Computed values

Formula; Symmetry; experiment; Theory; Net magnetic moment [μB per atom]
YMg₃₀CrO₃₂; P4/mmm; -; r²SCAN+U; 0.08
Rb₃ScNp₂S₆; C2/m; -; r²SCAN+rVV10; 0.67
AgCuSnSe₄; Imma; -; r²SCAN; 0.00
Na₂WMoO₆; P2₁/c; -; r²SCAN+U; 0.00
Pb₂LaUS₆; R3; -; r²SCAN+rVV10; 0.00
NaAgMnTe₃; P2₁/m; -; r²SCAN+rVV10; 0.54
EuRu₄P₁₂; Im-3; saturation moment per atom 0.253 μB (filled skutterudite, 5 K, at 5 T, only about 60% of Eu orders, impurity phases suspected); r²SCAN; 0.40
TiAgZn6; Amm2; -; r²SCAN; 0.00